Calculated properties

1. ruthenium growth on Ru(0001) by thermal ALD with sequential pulses of Ru(COD)(CO)3, CH3CH2I and H2, doses: 10 Pa for 2 s then 100 Pa for 10 s then 100 Pa for 10 s, with 5 s purges, cod: 1,5-cyclooctadiene: a mean-field microkinetic model on RPBE//rev-vdW-DF2 (worse than guessing on published processes) (remark: this model missed its lab check; the model has no sink for the precursor's carbon, so any that stays limits growth; self-limited growth, with solid C favoured) net Ru growth per cycle at 400 °C 0.16 atoms/nm²
2. thermal ALD of RuSi on Ru/Si-terminated CsCl-type RuSi(110) from Ru(Me-amd)2(CO)2, then SiH3Cl, doses: 10 Pa for 2 s then 100 Pa for 10 s, with 5 s purges, Me-amd: N,N'-dimethylacetamidinate: a mean-field microkinetic model on optB88-vdW//rev-vdW-DF2 (worse than guessing on published processes) (remark: this model missed its lab check; growth from the precursor alone may be false; the model has no sink for the precursor's carbon, so any that stays limits growth; saturation is unsure, as dense layers rebuild the surface; self-limited growth, off the film's composition, with solid Si3N4 favoured) net Ru growth per cycle at 400 °C 0.17 atoms/nm², net Si growth per cycle at 400 °C 0.26 atoms/nm²